compound; symmetry; theory; remark; result
Ba12Cl5F19; No. 189; r²SCAN; signs depend on the cell's orientation; piezoelectric charge coefficient d11 1.8 pC/N
BaYMgNbO6; No. 1; r²SCAN; signs depend on the cell's orientation; "piezoelectric charge coefficient d31 2.8 pC/N; piezoelectric charge coefficient d32 -1.1 pC/N; piezoelectric charge coefficient d33 -5.1 pC/N; piezoelectric charge coefficient d34 4.6 pC/N; piezoelectric charge coefficient d35 0.1 pC/N; piezoelectric charge coefficient d36 -0.9 pC/N"
Ag2WS4; No. 111; r2SCAN+rVV10 and r2SCAN; signs depend on the cell's orientation; "piezoelectric charge coefficient d14 7.4 pC/N; piezoelectric charge coefficient d36 5.7 pC/N"
Cd3ZnTe4; No. 215; r2SCAN+rVV10 and r2SCAN; signs depend on the cell's orientation; piezoelectric charge coefficient d14 2.9 pC/N
Be2Ge2AsP3; No. 5; r²SCAN; signs depend on the cell's orientation; "piezoelectric charge coefficient d34 1.3 pC/N; piezoelectric charge coefficient d36 1.1 pC/N"
MnScF7; No. 4; r2SCAN+U and HSE06; signs depend on the cell's orientation; "piezoelectric charge coefficient d14 -0.4 pC/N; piezoelectric charge coefficient d16 1.5 pC/N; piezoelectric charge coefficient d21 -0.2 pC/N; piezoelectric charge coefficient d22 0.1 pC/N; piezoelectric charge coefficient d23 -0.5 pC/N; piezoelectric charge coefficient d25 0.8 pC/N"
KLiSi2O5; P21; r²SCAN; signs depend on the cell's orientation; "piezoelectric charge coefficient d14 0.6 pC/N; piezoelectric charge coefficient d16 0.8 pC/N; piezoelectric charge coefficient d21 0.4 pC/N; piezoelectric charge coefficient d22 -3.0 pC/N; piezoelectric charge coefficient d23 -0.6 pC/N; piezoelectric charge coefficient d25 4.6 pC/N"
V2WO8; No. 8; r²SCAN; signs depend on the cell's orientation; "piezoelectric charge coefficient d31 4.3 pC/N; piezoelectric charge coefficient d32 3.9 pC/N; piezoelectric charge coefficient d33 -24.1 pC/N; piezoelectric charge coefficient d35 -1.5 pC/N"